perovskite LaLuO3, (110) film at 0% biaxial strain, space group P-1, pseudocubic axes a ≤ b, single domain at 0 K and fixed strain
functional: DFT-LDA
remark: not checked against measurements
isotropic average of the static dielectric tensor: 29.8
static dielectric constant εs normal to the film plane: 31.4
static εr (E ∥ a): 35.1
static dielectric constant along b: 27.2
static dielectric constant along c: 27.1